Calculated properties

compound & system & method & remark & theoretical mean energy of the lowest minority-spin Sn p level in the gap (above the valence band edge) [eV] & theoretical bottom of the lowest minority-spin Sn p level in the gap (above the valence band edge) [eV] & theoretical top of the lowest minority-spin Sn p level in the gap (above the valence band edge) [eV] & filling of the lowest minority-spin Sn p level in the gap [%] & share on Sn of the lowest minority-spin Sn p level in the gap [%] \\
\hline
GaN (P63mc) with Sn on 1.39% of the N sites (6.1×10²⁰ cm⁻³) & periodic array of neutral dopants, at the undoped r2SCAN lattice, no spin-orbit coupling & LAK on r2SCAN geometries & not checked against measurements & 1.38 & 1.35 & 1.40 & 100 & 35 \\